Simulation summary

Cd2HfTiO6 (space group R3), +3% uniaxial strain along [0001] | HSE06 | electron effective mass 0.69 electron masses
ZnSb2O6 (space group C2/m) | PBEsol | electron effective mass 0.20 electron masses
stannic sulfide (SnS2) (space group Fd-3m, no. 227), +3.6% shear, axes [001] and [110] | HLE16 | electron effective mass 0.53 electron masses
C18H12N4 (space group P-1) | r2SCAN+D3(BJ) | electron effective mass 1.36 electron masses
LuInS3 (space group Cmc21, no. 36) | r2SCAN+D3(BJ) | electron effective mass 0.42 electron masses
dibarium trisilicate (Ba2Si3O8) (space group P21, no. 4) | TASK | electron effective mass 0.51 electron masses
lithium ytterbium sulfide (LiYbS2) (space group R-3m, no. 166) | BEEF-vdW | electron effective mass 0.47 electron masses
YBiO4 (space group I41/amd, no. 141), constrained to the YVO4 lattice | mBJ | electron effective mass 0.37 electron masses